Compound	Symmetry	Method	Softest optical mode frequency at q = 0 (negative if unstable) [1/cm]
tetragonal Ru₂WTi₃	P4/mmm, tetragonal	DFT-PBEsol	101.4
rhombohedral PtCo₂Ir	R3̄m, rhombohedral	DFT-PBEsol	66.57